First-principles data

Q: What does PBE give for InSn5 [F222] (+2% biaxial strain in the (001) plane, other dimensions held)?
A: The theoretical band gap is 0.00 eV.

Q: What does PBEsol give for Ti4CP [I-4m2]?
A: The theoretical band gap is 0.00 eV.

Task: estimate the rev-vdW-DF2+U result for TiHf2C2O [I4/mmm] (in the Hf2TiN2O lattice).
Answer: theoretical band gap 0.00 eV

Q: What does HSEsol give for Al2InP2As [P3m1]?
A: The theoretical band gap is 1.36 eV.